Simulation summary

Compound & System & Method & Remark & Solution energy with chemical potentials set by B1 SrO and m-ZrO2 [eV per Sr] \\
\hline
a free-standing (101) film of 6 cation layers cut from tetragonal (P42/nmc) ZrO2 & indexed on a 3.6 × 3.6 × 5.2 Å cell, with 2 H2O taken up on each face, doped with 1 Sr for Zr and 1 O vacancy per 45 Å² cell, dopants in the second cation layer & r2SCAN+rVV10 & not checked against measurements; includes a lasting rearrangement of the host & -0.151 \\